Simulation summary

Y3Pt4Ga4 (Immm) | r2SCAN | optical dielectric constant (real part, 633 nm) -5.2 | imaginary part of the relative permittivity at 633 nm 17
ScHfIrPd (F-43m) | r2SCAN | optical dielectric constant (real part, 633 nm) -6.1 | imaginary part of the relative permittivity at 633 nm 9.1
VCr2Ge (P4_2/mmc) | r2SCAN | optical dielectric constant (real part, 633 nm) 2.6 | imaginary part of the relative permittivity at 633 nm 27
Y3Au4Ge2 (C2/m) | r2SCAN | optical dielectric constant (real part, 633 nm) -3.3 | imaginary part of the relative permittivity at 633 nm 18
Y5ScPd6 (Immm) | r2SCAN | optical dielectric constant (real part, 633 nm) -6.8 | imaginary part of the relative permittivity at 633 nm 8.5
HfVRh6 (P4/mmm) | r2SCAN | optical dielectric constant (real part, 633 nm) -15 | imaginary part of the relative permittivity at 633 nm 43
AlB2-type manganese diboride | r2SCAN | optical dielectric constant (real part, 633 nm) 0.18 | imaginary part of the relative permittivity at 633 nm 17
Pd5Cu5B2 (F-43m) | r2SCAN | optical dielectric constant (real part, 633 nm) -8.3 | imaginary part of the relative permittivity at 633 nm 21
BaCaCu2As2 (P-3m1) | r2SCAN | optical dielectric constant (real part, 633 nm) 17 | imaginary part of the relative permittivity at 633 nm 14
Y6Mg2ON (Fm-3m) | r2SCAN | optical dielectric constant (real part, 633 nm) 5.2 | imaginary part of the relative permittivity at 633 nm 14
La3Pd2Al7 (R-3m) | r2SCAN | optical dielectric constant (real part, 633 nm) -0.74 | imaginary part of the relative permittivity at 633 nm 26
ZrIn (I41/amd) | r2SCAN | optical dielectric constant (real part, 633 nm) 2.5 | imaginary part of the relative permittivity at 633 nm 20
ScMgBi2 (R3m) | r²SCAN+rVV10 | optical dielectric constant (real part, 633 nm) 6.8 | imaginary part of the relative permittivity at 633 nm 18
FeZnAl2 (P4/mmm) | r2SCAN | optical dielectric constant (real part, 633 nm) 0.22 | imaginary part of the relative permittivity at 633 nm 26
Hf3Zr3GeSb2 (P-62m) | r2SCAN | optical dielectric constant (real part, 633 nm) -4.8 | imaginary part of the relative permittivity at 633 nm 27
SrMgGe2 (Pnma) | r2SCAN | optical dielectric constant (real part, 633 nm) 8.0 | imaginary part of the relative permittivity at 633 nm 13